DFT-HSE06 run on NaCdSbS3 in #15, (001) surface plane, film thickness 16.5 Å finished: ionization potential = 5.39 eV
DFT-HSE06 run on Hf2PdCu in #123, (110) surface plane, film thickness 9.2 Å finished: density of states within about 0.2 eV of the Fermi level = 0.761 states/eV per atom
DFT-PBEsol run on RuIr3Co in C2/m, (001) surface, 10.1 Å film finished: work function = 5.29 eV
MACE-MPA-0 (machine-learned potential) run on Y2Co2IrRh in C2/m (remark: not the ground state) finished: shear modulus (Hill average) = 44.33 GPa, Young's modulus (Hill average) = 119.3 GPa, highest zone-centre vibration of the computed cell = 237.6 cm⁻¹, energy of mixing from Y2Ir3Rh and Y2Co3Rh in the R-3m structure = -27.16 meV/atom, Poisson's ratio (Hill average) = 0.345, longitudinal speed of sound in a polycrystal = 4.407 km/s